Simulation summary

Calculations on Tl3AsS3 (R3m, No. 160) (-0.8% biaxial strain parallel to (0001)) with LAK yield an E_strained − E_unstrained of 0.368 meV/atom and an average in-plane stress (tensile positive) of -0.192 GPa.
Calculations on In3AlN3As (Pm, No. 6) (+2.4% biaxial strain parallel to (100)) with PET-OMat-S+D3(BJ) (machine-learned potential) yield an E_strained − E_unstrained of 11.89 meV/atom and an average in-plane stress (tensile positive) of 4.603 GPa.
With r2SCAN-L, we obtain for YPd2Al (P63/mmc, No. 194) (+2% biaxial strain parallel to (0001)) (remark: doubtful) an E_strained − E_unstrained of 7.960 meV/atom.
Calculations on Ti3VCrN5 (R3m, No. 160) (+2% biaxial strain parallel to (0001)) with PET-OMat-S (machine-learned potential) yield an E_strained − E_unstrained of 10.71 meV/atom and an average in-plane stress (tensile positive) of 9.208 GPa.
With PET-MAD-S 1.6 (machine-learned potential), we obtain for Nb4GaC3 (P63/mmc, No. 194) (+1.6% biaxial strain parallel to (0001)) an E_strained − E_unstrained of 6.584 meV/atom and an average in-plane stress (tensile positive) of 5.050 GPa.
With MACE-MPA-0 (machine-learned potential), we obtain for TiNb3Co7Cu (R3m, No. 160) (-4.5% uniaxial deformation along [11-20]) an E_strained − E_unstrained of 18.04 meV/atom and a longitudinal stress in uniaxial tension (+) or compression (−) of -10.18 GPa.
Calculations on BaFeS2O8 (P-3m1, No. 164) (-1.5% uniaxial deformation along [0001]) with PET-OMat-S (machine-learned potential) yield an E_strained − E_unstrained of 0.557 meV/atom and a longitudinal stress in uniaxial tension (+) or compression (−) of -0.763 GPa.
With r2SCAN+D3(BJ), we obtain for Be2F3I (Cm, No. 8) (+1% uniaxial deformation along [010]) an E_strained − E_unstrained of 0.528 meV/atom and a longitudinal stress in uniaxial tension (+) or compression (−) of 1.097 GPa.
With r²SCAN, we obtain for Zr2Co2Li (Immm, No. 71) (-3% uniaxial deformation along [010]) an E_strained − E_unstrained of 6.300 meV/atom and a longitudinal stress in uniaxial tension (+) or compression (−) of -4.118 GPa.
With GGA-PBEsol, we obtain for TiSn3S7Se (R3m, No. 160) (-1% uniaxial deformation along [0001]) an E_strained − E_unstrained of 0.597 meV/atom and a longitudinal stress in uniaxial tension (+) or compression (−) of -0.772 GPa.
With CHGNet 0.3.0 (machine-learned potential), we obtain for A15 V3Au (Pm-3n) (+0.5% uniaxial strain along [001]) an E_strained − E_unstrained of 0.104 meV/atom and a longitudinal stress in uniaxial tension (+) or compression (−) of 0.562 GPa.
Calculations on scheelite-type ScVO4 (I41/a) (+1% biaxial strain in the (001) plane) with SevenNet-l3i5 (machine-learned potential) yield an E_strained − E_unstrained of 1.999 meV/atom and an average in-plane stress (tensile positive) of 2.889 GPa.
With r²SCAN, we obtain for Bi2InS4I (C2/m, No. 12) (+3% biaxial strain parallel to (001)) an E_strained − E_unstrained of 11.58 meV/atom and an average in-plane stress (tensile positive) of 2.196 GPa.
Calculations on Na6AsPS8 (Pm, No. 6) (+2% uniaxial deformation along [001]) with GGA-PBEsol yield an E_strained − E_unstrained of 0.472 meV/atom and a longitudinal stress in uniaxial tension (+) or compression (−) of 0.334 GPa.
With GGA-PBEsol, we obtain for Pd4Ag (R-3m, No. 166) (-2% uniaxial deformation along [11-20]) an E_strained − E_unstrained of 3.442 meV/atom and a longitudinal stress in uniaxial tension (+) or compression (−) of -3.964 GPa.
With MACE-MPA-0 (machine-learned potential), we obtain for KNdO2 (R-3m, No. 166) (+1% biaxial strain parallel to (10-10)) an E_strained − E_unstrained of 1.641 meV/atom and an average in-plane stress (tensile positive) of 1.408 GPa.